According to r2SCAN+rVV10, Y₃Ba₂Se₆ (C2/m, No. 12) has a V_zz(Ba) of -7.38 ×10²¹ V/m², an EFG asymmetry (Ba) of 0.03, a Ba quadrupolar coupling magnitude of 42.1 MHz and a highest Ba NQR frequency of 21.1 MHz.